Simulation summary

r2SCAN+rVV10 run on BeCsF3 (Pnma, orthorhombic) finished: formation energy per atom = -3.42 eV/atom
r2SCAN+rVV10 run on Te2Se (P63mc) finished: formation energy per atom = 0.04 eV/atom
r2SCAN run on CoNb3Se6 (P6322) finished: formation energy per atom = -0.93 eV/atom
r2SCAN run on Th2LiS3 (P-3m1, trigonal) finished: formation energy per atom = -1.97 eV/atom
r2SCAN+rVV10 run on CdP4O11 (P-1, triclinic) finished: formation energy per atom = -2.19 eV/atom
r2SCAN+U run on WSi2O6 (C2/c, monoclinic) finished: formation energy per atom = -2.66 eV/atom
r2SCAN+U run on Mo6ZrFe2Cs2O24 (P-1, triclinic) finished: formation energy per atom = -2.14 eV/atom
r2SCAN run on AuSi (Pnma, orthorhombic) finished: formation energy per atom = 0.12 eV/atom
r2SCAN run on Ti2NbSb (P4/mmm) finished: formation energy per atom = -0.40 eV/atom
r2SCAN run on Ga9Rh3Y2 (Cmcm, orthorhombic) finished: formation energy per atom = -0.77 eV/atom
HSE06 run on GaSbO3 (P21/c, monoclinic) finished: formation energy per atom = -1.56 eV/atom
r2SCAN run on SnHgAg2Se2S2 (C2, monoclinic) finished: formation energy per atom = -0.30 eV/atom
r2SCAN run on TiScO (Imma, orthorhombic) finished: formation energy per atom = -2.01 eV/atom
r2SCAN+U run on MnAsO4 (P21/c) finished: formation energy per atom = -1.69 eV/atom
r2SCAN+rVV10 run on In3LiSb2Te2 (P-4m2, tetragonal) finished: formation energy per atom = -0.47 eV/atom
r2SCAN0 run on α-Al2SrO4 finished: formation energy per atom = -3.38 eV/atom; vs lab value: formation enthalpy = -2340.5 kJ/mol (298 K)
r2SCAN+rVV10 run on GaBe2CuTe4 (I-42m, tetragonal) finished: formation energy per atom = -0.37 eV/atom
r2SCAN run on spinel Rh2CdO4 finished: formation energy per atom = -1.05 eV/atom
r2SCANh run on Al2ZnTe4 (I-4, tetragonal) finished: formation energy per atom = -0.62 eV/atom
r2SCAN+rVV10 run on Sn4In2NiEr2 (Cmmm, orthorhombic) finished: formation energy per atom = -0.49 eV/atom
r2SCAN run on TiCaAs2 (R-3m, rhombohedral) finished: formation energy per atom = -1.19 eV/atom
r2SCAN+rVV10 run on Hf5Te4 (I4/m, tetragonal) finished: formation energy per atom = -0.75 eV/atom
r2SCAN+rVV10 run on ZnCu2GeTe3S (Cm, monoclinic) finished: formation energy per atom = -0.27 eV/atom
r2SCAN run on Cr3Mn2O12 (P21/c, monoclinic) finished: formation energy per atom = -1.85 eV/atom
r2SCAN run on Bi2FeO6 (P-1) finished: formation energy per atom = -1.16 eV/atom
r2SCAN+rVV10 run on GaCuCl4 (P-42c, tetragonal) finished: formation energy per atom = -1.16 eV/atom
r2SCAN run on Ir2MgSc3 (P-3m1, trigonal) finished: formation energy per atom = -0.82 eV/atom
r2SCAN+rVV10 run on Ni2YGe2 (I4/mmm, tetragonal) finished: formation energy per atom = -0.73 eV/atom
r2SCAN run on cubic Bi2Pt finished: formation energy per atom = -0.27 eV/atom
OFR2 run on inverse Heusler GaCoFe2 finished: formation energy per atom = -0.15 eV/atom
r2SCAN+rVV10 run on Ca3Ni2Sn7 (Cmmm) finished: formation energy per atom = -0.47 eV/atom
r2SCAN+rVV10 run on Ba5SbTe2I2 (C2/m) finished: formation energy per atom = -1.85 eV/atom